Simulation summary

A (100) slab of KScGe2O6 [C2/c, #15] was studied in r2SCAN meta-GGA (remark: perhaps lowered by a distortion), where its surface formation energy equals 0.93 J/m^2. Within r²SCAN+rVV10, a (001) slab of Ga2Se5 [C2/m, #12] is found to have a surface formation energy of 0.19 J/m^2. Within r²SCAN+D4, RhSbSe [P213, #198] is found to have a net spin moment of 0.00 μB/atom. CaPd5Si [P4/mmm, #123] was studied in r2SCAN meta-GGA, where its Drude plasma frequency calculated with r2SCAN equals 4.08 eV, its ρ(300 K) for 8 nm × 8 nm wire from r2SCAN equals 21.8 uOhm cm, its ρph(77 K) from Ziman's formula with r2SCAN equals 1.27 uOhm cm, its Drude momentum relaxation time at T = 300 K calculated with r²SCAN equals 37.9 fs, its temperature coefficient of the phonon-limited resistivity at 300 K equals 0.366 % per K and its resistivity anisotropy ρ_max/ρ_min (r2SCAN) equals 1.00. Within r²SCAN+rVV10, a (101) slab of CaBi2 [Cmcm, #63] is found to have a surface formation energy of 0.66 J/m^2. Within r2SCAN meta-GGA, Dy6IrO12 [R-3] (remark: 4f moments left out; the magnetic order is undecided) is found to have a net spin moment of 0.16 μB/atom. Within r2SCAN meta-GGA, Ca2Pd2Sn [C2/c, #15] is found to have a ρ of 5.99 g/cc, a formation energy with respect to competing phases of -8 meV/atom, an E_coh of 3.94 eV per atom and an electronic DOS g(EF) of 0.63 per eV per atom. 3R-calcium digermanide was studied in r2SCAN meta-GGA, where its phonon-limited resistivity along the most conductive direction at 300 K equals 36.52 uOhm cm.